cubic MgCuSn(110) (F4̄3m), t_film = 8.7 Å by DFT (PBEsol) -> surface energy σ 1.04 J/m^2
InGa2AlAs4 (R3m), (11-20) surface, 8.3 Å film by PET-OMAD-S (machine-learned potential) -> surface energy σ 0.60 J/m^2
δ-tungsten mononitride(112̄0) (P6̄m2), t_film = 8.6 Å by DFT-LDA (remark: doubtful: it includes the strain energy of another functional's geometry) -> surface energy σ 2.31 J/m^2
monoclinic GaAl₄As₅(010) (Cm), t_film = 4.0 Å by r2SCAN meta-GGA -> surface energy σ 0.66 J/m^2
cubic AgCuNiSn(110) (F4̄3m), t_film = 4.4 Å by DFT-LDA (remark: doubtful: it includes the strain energy of another functional's geometry) -> surface energy σ 1.24 J/m^2
Ta2NbC3 (Immm), (001) surface, 14.1 Å film by r2SCAN meta-GGA -> surface energy σ 3.55 J/m^2
monoclinic NbVO₅(010) (Cm), t_film = 9.3 Å by LAK (remark: doubtful: it includes the strain energy of another functional's geometry) -> surface energy σ 0.75 J/m^2
orthorhombic Hg₃Se₂Te(010) (Imm2), t_film = 13.6 Å by SevenNet-l3i5 (machine-learned potential) -> surface energy σ 0.14 J/m^2
ilmenite-type magnesium metagermanate(0001) (R3̄), t_film = 13.9 Å by DFT (PBEsol) (remark: doubtful: it includes the strain energy of another functional's geometry) -> surface energy σ 0.98 J/m^2
ε-tantalum nitride(101̄0) (P6̄2m), t_film = 7.5 Å by DFT (PBEsol) -> surface energy σ 2.99 J/m^2
hexagonal aluminum diboride(112̄0) (P6/mmm), t_film = 7.5 Å by rSCAN (remark: doubtful: it includes the strain energy of another functional's geometry) -> surface energy σ 2.16 J/m^2
NaCl-type silver iodide(110), t_film = 8.5 Å by PET-MAD-S 1.6 (machine-learned potential) -> surface energy σ 0.23 J/m^2